Calculated properties

[PBE0-D3(BJ)//ωB97X-D3(BJ)] the gas-phase ion-pair formation e⁻ + Nb(O)H → NbH⁺ + O⁻ + e⁻ (remark: not checked against measurements): thermochemical threshold at 0 K = 13.13 eV
[B2GP-PLYP-D3(BJ)//ωB97X-D3(BJ)] the gas-phase ion-pair formation e⁻ + In(O)Me → InO⁻ + CH3⁺ + e⁻ (remark: not checked against measurements): thermochemical threshold at 0 K = 9.70 eV
[r2SCAN-D4//ωB97X-D3(BJ)] the gas-phase dissociative electron attachment e⁻ + EtCOMe → CH3CH2C(O)CH2 + H⁻, parent molecule: 2-butanone (remark: not checked against measurements): thermochemical threshold at 0 K = 3.18 eV
[B2GP-PLYP-D3(BJ)//ωB97X-D3(BJ)] gas-phase ion-pair formation e⁻ + InMe2(acac) → InMe(acac)⁺ + CH3⁻ + e⁻, acac: acetylacetonato (remark: not checked against measurements): thermochemical threshold at 0 K = 8.55 eV
[ωB97M-V//ωB97X-D3(BJ)] gas-phase dissociative electron attachment e⁻ + CMe4 → CH2tBu + H⁻, parent molecule: neopentane (remark: not checked against measurements): thermochemical threshold at 0 K = 3.59 eV
[PBE0-D3(BJ)//ωB97X-D3(BJ)] gas-phase dissociative electron attachment e⁻ + SnMe(NH2)3 → Sn(NH2)3 + CH3⁻ (remark: not checked against measurements): thermochemical threshold at 0 K = 2.74 eV
[ωB97M-V//ωB97X-D3(BJ)] BCl₂⁺ + SiH₃⁻ channel in the electron-impact ion-pair dissociation of gas-phase B(SiH₃)Cl₂ (remark: not checked against measurements): thermochemical threshold at 0 K = 9.50 eV
[r2SCAN-D4//ωB97X-D3(BJ)] gas-phase ion-pair formation e⁻ + MoCl4(NEt2) → MoCl3(NEt2)⁺ + Cl⁻ + e⁻ (remark: not checked against measurements): thermochemical threshold at 0 K = 6.13 eV
[CCSD(T)//ωB97X-D3(BJ)] gas-phase ion-pair formation e⁻ + SnMe(SiH3) → Sn(SiH3)⁺ + CH3⁻ + e⁻ (remark: not checked against measurements): thermochemical threshold at 0 K = 9.36 eV
[PBE0-D3(BJ)//ωB97X-D3(BJ)] the gas-phase dissociative electron attachment e⁻ + 4-FC6H4NH2 → C6H5FN⁻ (SMILES [NH]c1ccc(F)cc1) + H, parent molecule: 4-fluoroaniline (remark: not checked against measurements): thermochemical threshold at 0 K = 2.21 eV
[ωB97M-V//ωB97X-D3(BJ)] reaction ZrOBr₂(g) + e⁻ → ZrOBr⁺(g) + Br(g) + 2e⁻ (remark: not checked against measurements): thermochemical threshold at 0 K = 11.50 eV
[CCSD(T)//ωB97X-D3(BJ)] reaction GeCl₂(NH₂)₂(g) + e⁻ → GeCl₂(NH₂)(g) + NH₂⁺(g) + 2e⁻ (remark: not checked against measurements): thermochemical threshold at 0 K = 14.85 eV
[PBE0-D3(BJ)//ωB97X-D3(BJ)] gas-phase dissociative electron attachment e⁻ + Sn(OH)(acac) → Sn(acac)⁻ + OH, acac: acetylacetonato (remark: not checked against measurements; a ground state's spin is unsure): thermochemical threshold at 0 K = 3.38 eV
[ωB97M-V//ωB97X-D3(BJ)] gas-phase ion-pair formation e⁻ + In(NMe3) → In⁻ + NMe3⁺ + e⁻ (remark: not checked against measurements; an atom's spin-orbit lowering may be too small): thermochemical threshold at 0 K = 7.82 eV
[B2GP-PLYP-D3(BJ)//ωB97X-D3(BJ)] reaction Al(CF₃)Cl(g) + e⁻ → Al(CF₃)⁺(g) + Cl(g) + 2e⁻ (remark: not checked against measurements): thermochemical threshold at 0 K = 12.03 eV
[r2SCAN-D4//ωB97X-D3(BJ)] gas-phase dissociative ionization e⁻ + SiH3(NHtBu) → SiH3⁺ + NHtBu + 2 e⁻ (remark: not checked against measurements): thermochemical threshold at 0 K = 12.11 eV
[r2SCAN-D4//ωB97X-D3(BJ)] gas-phase dissociative electron attachment e⁻ + AlH(nBu) → AlH⁻ + nBu (remark: not checked against measurements): thermochemical threshold at 0 K = 1.49 eV
[PBE0-D3(BJ)//ωB97X-D3(BJ)] gas-phase dissociative ionization e⁻ + nBuSH → nBu⁺ (rearranged) + SH + 2 e⁻, parent molecule: 1-butanethiol (remark: not checked against measurements): thermochemical threshold at 0 K = 10.12 eV
[PBE0-D3(BJ)//ωB97X-D3(BJ)] gas-phase dissociative ionization e⁻ + HfF4(OMe2) → HfF4 + Me2O⁺ + 2 e⁻ (remark: not checked against measurements): thermochemical threshold at 0 K = 10.40 eV
[B2GP-PLYP-D3(BJ)//ωB97X-D3(BJ)] gas-phase dissociative electron attachment e⁻ + Hf(MeCp)Me(OMe) → HfMe(OMe)⁻ + MeCp (remark: not checked against measurements): thermochemical threshold at 0 K = 4.26 eV
[PBE0-D3(BJ)//ωB97X-D3(BJ)] the gas-phase ion-pair formation e⁻ + WO2(NH2) → WO2⁺ + NH2⁻ + e⁻ (remark: not checked against measurements): thermochemical threshold at 0 K = 12.83 eV
[CCSD(T)//ωB97X-D3(BJ)] SnBr₃ + F⁻ channel of DEA to gaseous SnFBr₃ (remark: not checked against measurements): thermochemical threshold at 0 K = 1.29 eV
[CCSD(T)//ωB97X-D3(BJ)] the gas-phase dissociative ionization e⁻ + BeF2 → BeF + F⁺ + 2 e⁻ (remark: not checked against measurements): thermochemical threshold at 0 K = 24.59 eV
[r2SCAN-D4//ωB97X-D3(BJ)] gas-phase dissociative electron attachment e⁻ + Hf(MeCp)Me → Hf(MeCp) + CH3⁻ (remark: not checked against measurements): thermochemical threshold at 0 K = 3.11 eV